DFT results

1. EtSH adsorbed on β-Si3N4(0001) with 6.0 Cl and 6.0 NH per nm², coverage 0.67 per nm², intact: r2SCAN+rVV10 nearest nonbonded approach of adsorbate H to surface Cl 2.90 Å
2. C2H6 on Cl-terminated Si(111), all top-layer Si dangling bonds capped by Cl, coverage 0.87 per nm², intact: r2SCAN+rVV10 nearest nonbonded approach of adsorbate H to surface Cl 3.02 Å, largest change in carbon-hydrogen bond length on adsorption 0.001 Å, largest change in C–C bond distance upon adsorption 0.000 Å